| Crystal | Symmetry | Functional | Shear modulus (Hill average) [GPa] | Young's modulus (Hill average) [GPa] | Elastic constant C11 [GPa] | Elastic constant C12 [GPa] | Elastic constant C13 [GPa] | Elastic constant C33 [GPa] |
|---|---|---|---|---|---|---|---|---|
| CaPd2NiGa4 intermetallic | R-3m | PET-OMat-S (machine-learned potential) | 20.47 | 56.32 | 145.2 | 76.93 | 45.36 | 88.64 |